## cyclo[CH2CH2CH2CHCH](a) → cyclo[CH2CH2CHCHCH](a) + H(a) step on a CoSi2(111) slab with Si termination
rev-vdW-DF2 results
length of the breaking C-H bond in the transition state: 1.45 angstrom
ν_imag of the transition state (magnitude, slab frozen): 985 cm-1
Bader charge on the adsorbate in the transition state (net): -0.40 e
ΔE_ZPE‡ for the forward reaction: -0.19 eV

## the reaction CH3C(O)2CHC(CH)O* → CH3C(O)2CHC(C)O* + H* on Mo(110)
rev-vdW-DF2 results
length of the breaking C-H bond in the transition state: 1.64 angstrom
ν_imag of the transition state (magnitude, slab frozen): 1061 cm-1
Bader charge on the adsorbate in the transition state (net): -2.81 e
ΔE_ZPE‡ for the forward reaction: -0.12 eV

## the reaction cyclo[C(CHCH3)CHCHCHCHCH]* → cyclo[C(CHCH2)CHCHCHCHCH]* + H* on Ru(10-11)
rev-vdW-DF2 results
length of the breaking C-H bond in the transition state: 1.44 angstrom
ν_imag of the transition state (magnitude, slab frozen): 767 cm-1
Bader charge on the adsorbate in the transition state (net): -0.65 e
ΔE_ZPE‡ for the forward reaction: -0.16 eV

## dissociation of adsorbed CH2NH2 into adsorbed CHNH2 and H on the N/Ti-terminated TiN(100) surface
rev-vdW-DF2 results
length of the breaking C-H bond in the transition state: 1.98 angstrom
ν_imag of the transition state (magnitude, slab frozen): 486 cm-1
Bader charge on the adsorbate in the transition state (net): -0.52 e
ΔE_ZPE‡ for the forward reaction: -0.17 eV

## dissociation of adsorbed CH2NCCH into adsorbed CH2NCC and H on the Ni/Si-terminated NiSi(111) surface
rev-vdW-DF2 results
remark: the surface itself rearranges; the barrier may be too low, as DFT didn't follow the whole path
length of the breaking C-H bond in the transition state: 1.85 angstrom
ν_imag of the transition state (magnitude, slab frozen): 662 cm-1
Bader charge on the adsorbate in the transition state (net): -2.81 e
ΔE_ZPE‡ for the forward reaction: -0.15 eV

## CH3N(a) → CH2N(a) + H(a) on the Al-terminated (001) face of θ-CuAl2
rev-vdW-DF2 results
length of the breaking C-H bond in the transition state: 2.48 angstrom
ν_imag of the transition state (magnitude, slab frozen): 32 cm-1
Bader charge on the adsorbate in the transition state (net): -1.72 e
ΔE_ZPE‡ for the forward reaction: -0.15 eV

## splitting of chemisorbed C2H5 into adsorbed C2H4 and a hydrogen adatom on Al-terminated RuAl(100)
rev-vdW-DF2 results
length of the breaking C-H bond in the transition state: 2.02 angstrom
ν_imag of the transition state (magnitude, slab frozen): 231 cm-1
Bader charge on the adsorbate in the transition state (net): -0.85 e
ΔE_ZPE‡ for the forward reaction: -0.14 eV

## the reaction cyclo[CH2CHCHCHCH2CHCHCH]* → cyclo[CH2CHCHCHCHCHCHCH]* + H* on Si-terminated PtSi(011) (axes b < a < c)
rev-vdW-DF2 results
length of the breaking C-H bond in the transition state: 1.49 angstrom
ν_imag of the transition state (magnitude, slab frozen): 1063 cm-1
Bader charge on the adsorbate in the transition state (net): -1.19 e
ΔE_ZPE‡ for the forward reaction: -0.17 eV